First-principles data

Crystal, Case, Method, Remark, Reaction energy of the ligand's uptake [eV]
"fluorinated α-Al2O3(0001), θ(F) = 10.2 nm⁻²", "reaction AlH* + F* + SiH4(g) → AlH2* + SiH3F(g) at a top Al atom (originally bonded to 3 F and 3 O), reconstructed surface, 1.37 nm² cell", HSE06-D3(BJ)//r2SCAN+rVV10, "not checked against measurements; a state may be metastable; the starting site has a lower form; the surface has many rebuilt forms, and lower ones may exist", 1.54